formula & case & functional & remark & orders of magnitude by which uptake on W(110) is faster than on SiO2 at 150 °C \\
\hline
bare W(110) versus amorphous SiO2 with 4.1 OH per nm² & initial uptake of methoxo(methyl)bis(methylcyclopentadienyl)hafnium after the inhibitor trimethoxy(propyl)silane (100 Pa; a layer with a one-molecule gap in each cell wherever it stays), precursor at 10 Pa & transition-state theory on r2SCAN+rVV10 (no better than guessing on published processes) & this method missed its lab check on sticking probabilities; first steps on ideal surfaces, not a film's selectivity; one patch of a glass that a learned potential made; the reference surface relaxed to a lower form; the slab has a lower form; this approach missed its lab check on selectivity & 0.1 \\